Within DFT-r2SCAN, the (001) Rb4In2S5 surface in P-1 (remark: on (001), next to In and S) is found to have a ΔE‡_diss from H2(g) (r²SCAN) of 1.045 eV, an ETS(H2 dissociation, r²SCAN) of 1.04 eV and a r2SCAN dissociative adsorption energy of H2 (adjacent fragments) of -0.08 eV.
Within DFT-r2SCAN, the (111) β-Mg2Si surface (remark: on (111), next to Mg and Si) is found to have a ΔE‡_diss from H2(g) (r²SCAN) of 0.919 eV, a r2SCAN dissociative adsorption energy of H2 (adjacent fragments) of 0.76 eV and an ETS(H2 dissociation, r²SCAN) of 0.92 eV.
the (100) CsTl4Bi2 surface in Pnnm was studied in DFT-r2SCAN (remark: on (100), next to Bi, Cs and Tl), where its ΔE‡_diss from H2(g) (r²SCAN) equals 1.168 eV and its ETS(H2 dissociation, r²SCAN) equals 1.17 eV.
Within DFT-r2SCAN, the (001) CsCr5S8 surface in C2/m (remark: on (001), next to Cr and S) is found to have a ΔE‡_diss from H2(g) (r²SCAN) of 0.268 eV, a r2SCAN H2* dissociation barrier of 0.36 eV, an ETS(H2 dissociation, r²SCAN) of 0.27 eV and a r2SCAN dissociative adsorption energy of H2 (adjacent fragments) of 0.00 eV.